| Crystal | Space group | Theory | Optical reflectivity R at 450 nm [%] | Optical reflectivity R at 550 nm [%] | Optical reflectivity R at 633 nm [%] | Optical reflectivity R at 650 nm [%] |
|---|---|---|---|---|---|---|
| P1 Pd1 Zr1 | Pnma | r²SCAN | 46 | 48 | 50 | 49 |
| HfAgGa | P-6m2 | r²SCAN | 46 | 51 | 54 | 53 |
| Ag3 Bi4 Mg1 Sr2 | P4̄m2 | r2SCAN+rVV10 | 50 | 45 | 44 | 43 |
| Hf4 Ni4 Si7 | I4/mmm | r²SCAN | 47 | 45 | 50 | 50 |
| Ir1 Pt3 Sc2 Si4 | P4̄m2 | r²SCAN | 47 | 47 | 46 | 46 |
| La1 P2 Rh1 | R3̄m | r²SCAN | 46 | 47 | 49 | 50 |
| Au1 Pt1 Zn6 | R3̄m | r²SCAN | 61 | 66 | 66 | 67 |
| Ca5Rh12Ga7 | R-3m | r²SCAN | 57 | 64 | 61 | 61 |
| B2 In1 Ir3 | Pmma | r²SCAN | 43 | 45 | 45 | 46 |
| Pt8Ga2As | P4/mmm | r²SCAN | 65 | 66 | 67 | 67 |
| Mg2 Rh1 | Cmcm | r²SCAN | 47 | 56 | 62 | 63 |
| Ag3 Ba2 Sn5 | P4̄m2 | r²SCAN | 59 | 59 | 60 | 60 |